Simulation summary

compound, case, method, remark, result
"ZrF4 (β polymorph), (100) surface", "ligand transfer F* + CH3COOH → CH3COO* + HF, which hands CH3COO to a top Zr atom (originally bonded to 6 F), A = 1.54 nm² per surface cell", r2SCAN+rVV10, this method missed its lab check on barriers; a lower path may exist, intrinsic barrier from the adsorbed state 1.10 eV; ΔE_TS (relative to the separated reactants) -0.66 eV; reverse activation barrier relative to the adsorbed products 0.21 eV
Si(100)(2×1) with two Cl atoms per dimer (one on each Si), "etch step (*Si)2(*SiCl)SiCl + NH3(g) → (*Si)2(*SiCl)Si(NH2) + HCl(g) (NH3 replacing Cl), 1.18 nm² slab model", RPBE//r2SCAN+rVV10, r2SCAN+rVV10 missed its lab check on barriers; a higher saddle may lie on the way; the saddle covers only a later part of the step, ΔE‡ relative to the adsorbed reactants 0.50 eV
"hydroxylated monoclinic HfO2(-111), with 2.3 terminal OH and 2.3 bridging OH per nm²", "reaction O-Zr(NMe2)3* + H2O → O-Zr(NMe2)2(OH)* + HNMe2 (co-reactant's ligand exchange; following O-H* + Zr(NMe2)4 → O-Zr(NMe2)3* + HNMe2; the grafted Zr is bonded to two O of the surface), 1.31 nm² cell", r2SCAN+rVV10, this method missed its lab check on barriers; the barrier may be largely the molecule's release from another site, "forward reaction barrier from the adsorbed state 1.38 eV; energy of the transition state above the separated reactants 0.02 eV; E_a,rev (from adsorbed products) 1.25 eV"
amorphous InGaZnO4 with a surface OH density of 6.9 nm⁻², "reaction O-H* + W(NtBu)2(NMe2)2 → O-W(NtBu)2(NMe2)* + HNMe2 (first ligand exchange), lateral cell size 1.16 nm²", rev-vdW-DF2//r2SCAN+rVV10, r2SCAN+rVV10 missed its lab check on barriers; crowded by its periodic images; one patch of a glass that a learned potential made, "barrier height ΔE‡ referenced to the adsorbed reactant state 0.08 eV; ΔE_TS (vs. separated reactants) -1.05 eV; activation barrier for the reverse reaction, starting from the adsorbed products 0.61 eV"
clean Ge(001)-(2×1) apart from the reaction site, "reaction SiH2Cl* → SiH2* + Cl* (decomposition of an adsorbed fragment; the group's Cl moves to a surface Ge atom that is bonded to its site, and its Si atom bonds to a surface Ge atom that is bonded to its site) at neighbouring atoms of two dimers in one row (Ge-SiH2Cl and Ge-Cl), lateral cell area of 2.56 nm²", HSE06-D3(BJ)//r2SCAN+rVV10, r2SCAN+rVV10 missed its lab check on barriers; the reference surface relaxed to a lower form, activation energy E_a 0.77 eV
α-cristobalite SiO2(101) at a single-silanol coverage of 4.9 groups/nm², "etch step (*O)2GeF2 + HF(g) + H2O(g) → (*O)GeF3 + *OH + H2O(g) (HF breaking the Ge-O back bond, with H2O as the proton's relay; once the site has reacted with 1 HF; Ge in place of the reacting Si atom), 1.63 nm² slab model", r2SCAN+rVV10, this method missed its lab check on barriers; the saddle may be that of another motion, "ΔE‡ relative to the adsorbed reactants 0.84 eV; ΔE_TS vs. isolated reactants -0.71 eV; reverse activation energy from an intermediate 0.61 eV; overall barrier height (greatest energy of any state above any preceding one, desorption steps included) 1.24 eV"
"(0001) surface of α-Al2O3, hydroxylated with 15.3 bridging OH per nm²", "reaction O-SiH(NMe2)2* + H2O → O-SiH(NMe2)(OH)* + HNMe2 (co-reactant's ligand exchange; following O-H* + SiH(NMe2)3 → O-SiH(NMe2)2* + HNMe2; the grafted Si is bonded to one O of the surface), lateral cell size 1.37 nm²", rev-vdW-DF2//r2SCAN+rVV10, r2SCAN+rVV10 missed its lab check on barriers; a higher saddle may lie on the way, "barrier height ΔE‡ referenced to the adsorbed reactant state 1.82 eV; ΔE_TS (vs. separated reactants) 1.16 eV; activation barrier for the reverse reaction, starting from the adsorbed products 2.42 eV"
"GaN(0001), with OH on three in four of the top Ga atoms and H2O on the rest", "reaction O-H* + InMe3 → O-InMe2* + CH4 (first ligand exchange), lateral cell area of 1.05 nm²", r2SCAN+rVV10, this method missed its lab check on barriers; other bonds change too; the polar slab has an unscreened field, "forward reaction barrier from the adsorbed state 0.27 eV; energy of the transition state above the separated reactants -0.71 eV; E_a,rev (from adsorbed products) 1.67 eV; overall kinetic barrier for reaction and desorption (largest cumulative climb between any state and a later one) 0.27 eV"
β-Si3N4(0001) with 6.0 NH2 and 6.0 NH per nm², "reaction N-SiI3* + NH3 → N-SiI2(NH2)* + HI (co-reactant's ligand exchange; following N-H* + SiI4 → N-SiI3* + HI; the grafted Si is bonded to one NH of the surface), 1.50 nm² cell", HSE06-D3(BJ)//r2SCAN+rVV10 with a CCSD(T) cluster correction, r2SCAN+rVV10 missed its lab check on barriers, "barrier height ΔE‡ referenced to the adsorbed reactant state 0.60 eV; ΔE_TS (vs. separated reactants) 0.24 eV; reverse activation barrier from an intermediate 0.87 eV; overall kinetic barrier (largest E_later − E_earlier over all pairs of states, counting desorption) 0.81 eV"
W(110) with a terrace Br coverage of 3.5 nm⁻², "etch step *WBr4 + *Br → WBr5(g) (the W is an adatom, and takes Br from the terrace), A = 1.13 nm² per surface cell", RPBE//r2SCAN+rVV10, not checked against measurements; a higher saddle may lie on the way; a structure isn't fully relaxed; other bonds change too; the saddle may be that of another motion, energy barrier 0.81 eV; reverse activation barrier relative to the adsorbed products 0.20 eV
otherwise pristine AlN(10-10) surface, "reaction NH3(g) + Cl* → NH2* + HCl(g) (exchange with a surface group; the molecule's H atom bonds to the surface group's Cl atom, and the rest of the molecule stays on the surface) at a surface Al atom, with H bonded to a neighboring N, cell area 1.23 nm²", r2SCAN+rVV10, not checked against measurements; a higher saddle may lie on the way; the barrier may be largely the molecule's release from another site, "barrier height ΔE‡ referenced to the adsorbed reactant state 3.04 eV; ΔE_TS (vs. separated reactants) 0.84 eV; activation barrier for the reverse reaction, starting from the adsorbed products 0.26 eV; overall kinetic barrier (largest E_later − E_earlier over all pairs of states, counting desorption) 3.61 eV"
"H/Ge(111) surface, H-covered everywhere but the reaction site", "reaction Br* + H* → HBr(g) (recombinative desorption) at two neighbouring top atoms (Ge-Br and Sn-H), lateral cell area of 1.25 nm²", RPBE//r2SCAN+rVV10, r2SCAN+rVV10 missed its lab check on barriers; no saddle was found, activation energy E_a 1.36 eV
bare rutile GeO2(110), "etch step CF4(g) → CF3 (on 1 O) + F (on 1 Ge) (CF4 breaking its C-F bond), 1.07 nm² cell", HSE06-D3(BJ)//r2SCAN+rVV10, not checked against measurements; sensitive to the slab's thickness, "ΔE‡ relative to the adsorbed reactants 2.15 eV; ΔE_TS vs. isolated reactants 1.86 eV; reverse barrier height 3.22 eV; E_a,overall (largest value of later-state energy minus earlier-state energy) 2.15 eV"
fluorinated anatase TiO2(101) with 5.2 terminal and 5.2 bridging F per nm², "etch step *TiF2 + HCl(g) → *TiF2-Cl + H (on 1 O) (HCl splitting its H-Cl bond), 1.16 nm² slab model", HSE06-D3(BJ)//r2SCAN+rVV10, not checked against measurements, "ΔE‡ relative to the adsorbed reactants 1.55 eV; ΔE_TS vs. isolated reactants 1.34 eV; reverse barrier height 0.11 eV; E_a,overall (largest value of later-state energy minus earlier-state energy) 1.55 eV"
otherwise clean (110)-oriented AlAs surface, "reaction PHC(CH3)3* → PH* + H* + CH2C(CH3)2(g) (β-hydride elimination; the group's β H atom goes to a surface As atom that is bonded to its site) at two bonded surface atoms (Al-PHC(CH3)3 and As-H), lateral cell area of 1.36 nm²", r2SCAN+rVV10, not checked against measurements; a lower path may exist, "activation energy E_a 3.06 eV; E_a,rev (from adsorbed products) 0.74 eV"
clean zincblende ZnS(110), "etch step Cl2(g) → Cl (on 1 S) + Cl (on 1 Zn) (Cl2 breaking its Cl-Cl bond), A = 1.22 nm² per surface cell", r2SCAN+rVV10, not checked against measurements; no saddle was found; the barrier from the intact adsorbed state is unknown, activation barrier relative to the initial state 0.00 eV
unpassivated Pt(111) surface, "reaction WCl5 → WCl4* + Cl* (dissociative adsorption), lateral cell area of 1.07 nm²", RPBE//r2SCAN+rVV10, r2SCAN+rVV10 missed its lab check on barriers; its electronic state is in doubt, "activation barrier, largest rise from a minimum to a saddle 0.11 eV; energy of the transition state above the separated reactants 0.00 eV; reverse barrier (largest rise from a minimum to a saddle) 0.75 eV"
otherwise H-covered 4H-SiC(11-20), "reaction SiH2Cl* + H* → SiH2* + HCl(g) (elimination from an adsorbed fragment; the group's Cl leaves with the other site's H) at two bonded surface atoms (Si-SiH2Cl and C-H), 1.07 nm² cell", RPBE//r2SCAN+rVV10, not checked against measurements; the reference surface relaxed to a lower form, "E_a 3.61 eV; activation barrier for the reverse reaction, starting from the adsorbed products 0.98 eV"
pristine InAs(110) surface, "etch step *InCl + Cl2(g) → *InCl-Cl + Cl (on 1 As), where Cl is shared with In (Cl2 splitting its Cl-Cl bond; once the site has reacted with 1 Cl2), A = 1.57 nm² per surface cell", r2SCAN+rVV10, not checked against measurements; a barrierless path may exist; a higher saddle may lie on the way; a lower path may exist; the saddle covers only a later part of the step, activation barrier relative to the initial state 0.44 eV; ΔE_TS (relative to the separated reactants) -2.30 eV
amorphous HfF4, "ligand transfer F* + BBr3 → Br* + BFBr2, which hands Br to a top Hf atom (originally bonded to 6 F), 1.39 nm² cell", r2SCAN+rVV10, this method missed its lab check on barriers; one site of one small amorphous model, activation barrier relative to the initial state 0.04 eV; ΔE_TS (relative to the separated reactants) -0.39 eV; reverse activation barrier relative to the adsorbed products 0.38 eV
Si0.5Ge0.5(100)(2×1) with one Cl per dimer atom, "etch step (*Ge)(*Si)(*SiCl)GeCl + Cl(g) → (*Si)(*SiCl)GeCl2 + *Ge• (Cl• breaking the Ge-Ge back bond), at a site where one Ge atom starts bonded to Cl at 2.16, Si at 2.41, Si at 2.47, Ge at 2.44 Å, 1.22 nm² cell", r2SCAN+rVV10, this method missed its lab check on barriers; a structure isn't fully relaxed; its electronic state is in doubt; one random arrangement of the alloy; other bonds change too; semilocal DFT tends to lower or remove radicals' barriers; the saddle may be that of another motion, "forward activation barrier from an intermediate state 0.34 eV; reverse activation energy from an intermediate 1.30 eV; overall barrier height, max(E_j − E_i) for state j after state i 0.34 eV"
pristine GaP(110) surface, "etch step (*F)(*PF)GaF2 → the surface without it + GaF3(g) (GaF3 leaving; once the site has reacted with 3 F2), A = 1.25 nm² per surface cell", r2SCAN+rVV10, not checked against measurements; it's only for a move to another site; the saddle may be that of another motion, "energy barrier 0.60 eV; reverse activation barrier relative to the adsorbed products 0.63 eV; overall barrier height with desorption, max(E_j − E_i) for state j after state i 1.98 eV"
otherwise clean InN(10-10), "reaction C2H5* → H* + C2H4(g) (β-hydride elimination; the group's β H atom goes to a surface N atom that is three or more bonds from its site) at two bonded surface atoms (In-C2H5 and N-H), 1.61 nm² cell", r2SCAN+rVV10, not checked against measurements, "activation energy E_a 1.16 eV; E_a,rev (from adsorbed products) 1.07 eV"
clean GaSb(110), "reaction SiH4(g) → SiH3* + H* (dissociative adsorption; SiH3 goes to the Ga atom and H to the Sb atom) at two bonded surface atoms (bare Ga and bare Sb), 1.58 nm² cell", RPBE//r2SCAN+rVV10, r2SCAN+rVV10 missed its lab check on barriers, forward reaction barrier from the adsorbed state 1.18 eV; energy of the transition state above the separated reactants 1.30 eV; activation energy of the reverse reaction 0.60 eV; overall kinetic barrier (largest cumulative energy climb between any state and a later one) 1.30 eV
pristine MgO(100) surface, "ligand transfer O* + COF2 → O-COF* + F*, which hands F to a top Mg atom (originally bonded to 5 O), A = 1.41 nm² per surface cell", HSE06-D3(BJ)//r2SCAN+rVV10, not checked against measurements; a lower path may exist; the saddle may be that of another motion, intrinsic barrier from the adsorbed state 0.70 eV; ΔE_TS (relative to the separated reactants) -0.74 eV; activation energy of the reverse reaction 0.01 eV
"amorphous Si2N2O surface with 1.7 NH2/nm², 3.4 OH/nm² and 3.4 NH/nm²", "etch step (*O)2Si(OH)2 + H2O(g) → (*O)Si(OH)3 + *OH (H2O breaking the Si-O back bond, with a neighbouring group of the surface as the proton's relay; once the site has reacted with 1 H2O), initial d(Si-O) = 1.60, 1.63, 1.63, 1.63 Å at the reacting Si, 1.63 Å bond broken, cell area 1.18 nm²", rev-vdW-DF2//r2SCAN+rVV10, "r2SCAN+rVV10 missed its lab check on barriers; its edge-sharing tetrahedra may be unusually reactive; one patch of a glass that a learned potential made; one site of one small amorphous model; the surface is metastable, as it has a lower form", "ΔE‡ relative to the adsorbed reactants 1.06 eV; ΔE_TS vs. isolated reactants 0.30 eV; reverse activation energy from an intermediate 0.93 eV; E_a,overall (largest value of later-state energy minus earlier-state energy) 1.06 eV"
otherwise clean (110)-oriented GaAs surface, "reaction CH3* → CH2* + H* (decomposition of an adsorbed fragment; the group's H moves to a surface Ga atom that is two bonds from its site, and its C atom bonds to a surface As atom that is bonded to its site) at two bonded surface atoms (Ga-CH3 and As-H), lateral cell area of 1.35 nm²", rev-vdW-DF2//r2SCAN+rVV10, r2SCAN+rVV10 missed its lab check on barriers, activation energy E_a 3.06 eV; activation energy of the reverse reaction 1.75 eV
(10-10) LaCl3, "ligand transfer Cl* + Sn(acac)2 → acac* + SnCl(acac), which hands acac to a top La atom (originally bonded to 8 Cl), A = 1.96 nm² per surface cell", rev-vdW-DF2//r2SCAN+rVV10, r2SCAN+rVV10 missed its lab check on barriers, forward activation barrier from an intermediate state 0.26 eV; ΔE_TS (relative to the separated reactants) -1.02 eV; reverse activation barrier relative to the adsorbed products 0.48 eV
(01-12) surface of α-AlF3 at its hexacoordinate site, "ligand transfer F* + BCl3 → Cl* + BFCl2, which hands Cl to a top Al atom (originally bonded to 6 F), A = 1.92 nm² per surface cell", rev-vdW-DF2//r2SCAN+rVV10, r2SCAN+rVV10 missed its lab check on barriers; a lower path may exist, intrinsic barrier from the adsorbed state 0.78 eV; ΔE_TS (relative to the separated reactants) -0.03 eV; reverse activation energy from an intermediate 0.64 eV
amorphous GeSe network, "reaction Ge-Ge + H2O → Ge-OH + H-Ge of one molecule with one Ge-Ge bond, 3-bond average, typical sites", r2SCAN+rVV10, "barely checked against measurements; a learned potential made the glass; probably about 0.2 eV too low, to judge by coupled cluster on molecules; many such bonds gave no path; at some sites the attacked bond doesn't fully break; at some sites it includes the molecule's move from another atom, where it may react more easily", E_a (from the molecule's lowest state next to the bond) 2.08 eV
otherwise clean (10-10)-oriented In0.25Ga0.75N surface, "reaction NH3(g) + CH3* → NH2* + CH4(g) (exchange with a surface group; the molecule's H atom bonds to the surface group's C atom, and the rest of the molecule stays on the surface) at a surface Ga atom, neighbouring N site occupied by H, cell area 1.39 nm²", r2SCAN+rVV10, not checked against measurements; a higher saddle may lie on the way; one random arrangement of the alloy; the barrier may be largely the molecule's release from another site; the saddle covers only a later part of the step, forward reaction barrier from the adsorbed state 1.53 eV; energy of the transition state above the separated reactants -0.06 eV
amorphous GeSe2 network, "reaction Ge-Se + H2S → Ge-SH + H-Se of one molecule with one Ge-Se bond, via the lowest-energy TS located among the bonds studied", r2SCAN on r2SCAN+rVV10 geometries, "barely checked against measurements; a learned potential made the glass; probably about 0.2 eV too low, to judge by coupled cluster on molecules; the attacked bond doesn't fully break", E_a (from the molecule's lowest state next to the bond) 0.50 eV